Calculated properties

[r2SCAN+U] W₂CrO₆ (space group P3): bulk-to-shear modulus ratio = 2.28, longitudinal acoustic velocity = 6.64 km s⁻¹, shear-wave speed cs = 3.49 km s⁻¹, average elastic wave velocity vm = 3.91 km s⁻¹, Debye characteristic temperature = 525 K, κph,min = 1.5 W/m·K
[DFT-r2SCAN] Hf3NiRu2GaAl2 (space group Amm2): mean atomic volume = 16.2 Å³/atom